Simulation summary

At the r2SCAN level, a (110)-oriented surface of stannite Cu₂CdSnSe₄ (I-42m) (top layer Cu₂Se₂, then CdSnSe₂ and, on the other side, top layer CdSnSe₂, then Cu₂Se₂) shows a γ_avg of 0.44 J m-2 and an isotropic part of the mean tensile surface stress of 0.5 N/m.

At the r2SCAN with HSE06 band edges level, a La atom occupying a Sr lattice site in beta-SrCN₂ (R-3m) (under the most favorable growth conditions for the defect) (remark: further charges may be stable) shows a defect formation energy at mid-gap of -0.48 eV.

At the r2SCAN with HSE06 band edges level, a F atom occupying a S lattice site in CuAlTeS (Cc) (under the most favorable growth conditions for the defect) shows a formation energy at the VBM for charge state +1 of 1.04 eV, a formation energy at the VBM for charge state 0 of 2.67 eV and a formation energy at the VBM for charge state -1 of 3.84 eV.

According to r2SCAN, a (210)-oriented surface of antiperovskite Mg₃SbN (top layer half a plane of MgSb, then Mg₂N, from the bulk band edges) has an electron affinity (EA) of 3.23 eV.

At the r2SCAN+rVV10 with HSE06 band edges level, O vacancy in Sn3O4 (P21/c) (site 4e at 0.23 0.68 0.5) (remark: further charges may be stable) shows a (2+/+) charge transition level above the VBM of 0.75 eV, a (2+/+) charge transition level below the CBM of 1.74 eV, a (+/0) charge transition level above the VBM of 0.85 eV, a (+/0) charge transition level below the CBM of 1.64 eV, a (0/−) charge transition level above the VBM of 2.13 eV and a (0/−) charge transition level below the CBM of 0.35 eV.

At the r2SCAN level, a (001)-oriented surface of Cu₂Ga₂SeS₃ (C2) (top layer S, then Ga, from the bulk band edges) shows an electron affinity (EA) of 4.33 eV.

At the r2SCAN with HSE06 band edges level, a C atom occupying a P lattice site in Al₂AsP (P-4m2) (under the most favorable growth conditions for the defect) shows a formation energy at the VBM for charge state 0 of 2.22 eV and a formation energy at the VBM for charge state -1 of 2.29 eV.

At the r2SCAN level, Ni₃Pb₂S₂ (R-3m) shows a ΔE_f of -0.38 eV atom⁻¹.

At the r2SCAN level, a pair made of the F interstitial and an In atom occupying a Hf lattice site in monoclinic HfO₂ (P2₁/c) (remark: In_Hf–F_i can rearrange into a lower defect; F_i can rearrange into a lower defect) shows a pairing energy (In_Hf[−] + Fᵢ[−] ⇌ (In_Hf–Fᵢ)[2−], isolated defects minus complex) of -0.05 eV.

At the r2SCAN level, a (11-20)-oriented surface of ZnGaPS (R3m) (top layer ZnGaPS, then ZnGaPS, from the bulk band edges) shows an ionization potential (IP) of 5.76 eV.

According to r2SCAN+rVV10 with HSE06 band edges, a Li atom occupying a Cd lattice site in HgCd₇Te₈ (F-43m) (Wyckoff site 24g, x = 0.0, y = 0.25, z = 0.25) has a (0/−) charge transition level above the VBM of 0.06 eV and a (0/−) charge transition level below the CBM of 1.22 eV.

At the r2SCAN+rVV10 with HSE06 band edges level, an As atom occupying a S lattice site in Nb₂PS₁₀ (P2₁2₁2) (4c site (0.17, 0.11, 0.6), most favorable growth conditions for this defect) shows a defect formation energy at mid-gap of 1.37 eV.

According to r2SCAN+rVV10 with HSE06 band edges, N on S's site in BaLaAgSe2S (Cmcm) (in the growth that favours it most) has a formation energy at the VBM for charge state +3 of 4.48 eV, a formation energy at the VBM for charge state +1 of 3.94 eV, a formation energy at the VBM for charge state 0 of 3.82 eV and a formation energy at the VBM for charge state -1 of 4.27 eV.

According to HSE06, the (11-1) surface of LaCuTeSe (P21/c) (ending in Te over Cu, from the bulk band edges) has an electron affinity (EA) of 4.07 eV.

According to r2SCAN, a neutral Lu vacancy in Lu4Hf3O12 (P-1) (site 2i at 0.31 0.13 0.61, Lu-rich) has a formation energy of the unrelaxed defect of 15.61 eV and a net moment change of 1 μB.

According to r2SCAN with HSE06 band edges, interstitial H in BiGaTeO6 (P312) (in the growth that favours it most) has a formation energy at the VBM for charge state +1 of -1.12 eV, a formation energy at the VBM for charge state 0 of 1.66 eV and a formation energy at the VBM for charge state -1 of 3.77 eV.

At the r2SCAN with HSE06 band edges level, a Ho atom occupying a Tb lattice site in alpha-Tb₂S₃ (4c site (0.01, 0.25, 0.19), most favorable growth conditions for this defect) shows a formation energy at the VBM for charge state +2 of 0.60 eV and a formation energy at the VBM for charge state 0 of 0.04 eV.

According to HSE06, a (201)-oriented surface of orthorhombic LaS₂ (top layer S, then S and 2 S, from the bulk band edges) has an ionization potential (IP) of 5.16 eV.

At the r2SCAN level, the (10-10) surface of ScCuSi (P-62m) (ending in ScCuSi over Cu) shows a WF of 3.65 eV.

According to HSE06, a pair made of the H interstitial and a Ta atom occupying a Zr lattice site in monoclinic ZrO₂ has a defect magnetic moment μ in the q = +2 state of 0 μB, a defect magnetic moment μ in the q = 0 state of 0 μB and a defect magnetic moment μ in the q = -1 state of 1 μB.

According to r2SCAN+rVV10, a (010)-oriented surface of Mg₃TeSe₂ (Cc) (top layer MgTeSe, then Mg) has an E_surf of 0.54 J m-2.

At the r2SCAN+U level, a (001)-oriented surface of Cd₂Mn₃O₈ (C2/m) (top layer O, then O and 2 Mn, from the bulk band edges) shows an ionization potential (IP) of 6.91 eV.

At the r2SCAN level, a (0001)-oriented surface of HfNbGaC (P-3m1) (top layer Ga, then Nb) shows a WF of 4.22 eV.

According to HSE06, a (001)-oriented surface of BaAu₂Se₂ (I4₁/amd) (top layer Se, then half a plane of Ba and 2 Au, from the bulk band edges) has an electron affinity (EA) of 2.93 eV.

At the r2SCAN+U level, the (100) surface of Ca2NbMoO6 (C2/m) (ending in 2 O over NbMo, from the bulk band edges) shows an electron affinity (EA) of 2.59 eV.

According to r2SCAN, Cu in dilute solid solution in inverse perovskite Sc₃InN (remark: it replaces In; with a chemical potential of -1.95 eV for the replaced atom) has a solution enthalpy referenced to the pure solute element of -0.64 eV.

According to r2SCAN, a (210)-oriented surface of Ta₄C₃N (Pm-3m) (top layer Ta₂CN, then Ta₂C₂) has a WF of 3.55 eV.

According to r2SCAN, a (20-1)-oriented surface of CaV₂O₆ (C2/m) (top layer O, then V) has a filled surface-state position with respect to the VB maximum of 0.37 eV and a mean in-plane tensile surface stress of 0.1 N/m.

According to r2SCAN, Al in dilute solid solution in Mn₂₃C₆ (Fm-3m) (remark: it replaces Mn) has an enthalpy of solution at saturation of -0.12 eV and a volume difference relative to the pure host of 2.1 Å³ per solute atom.

According to r2SCAN+rVV10 with HSE06 band edges, antisite Dy on the Na sublattice in NaDySe₂ (R-3m) (under the most favorable growth conditions for the defect) (remark: further charges may be stable) has a formation energy at the VBM for charge state +2 of -4.16 eV, a formation energy at the VBM for charge state +1 of -1.71 eV and a formation energy at the VBM for charge state 0 of 0.87 eV.

At the r2SCAN level, Ba₂YCu₂CoO₇ (Pmmm) shows a total magnetic moment per atom of 0.00 μB per atom.

At the r2SCAN+rVV10 with HSE06 band edges level, a vacancy on the Se sublattice in MgZnSe₂ (P-4m2) (under the most favorable growth conditions for the defect) shows a formation energy at the VBM for charge state +2 of -0.62 eV, a formation energy at the VBM for charge state +1 of 1.06 eV, a formation energy at the VBM for charge state 0 of 2.49 eV, a formation energy at the VBM for charge state -1 of 5.20 eV and a formation energy at the VBM for charge state -2 of 8.17 eV.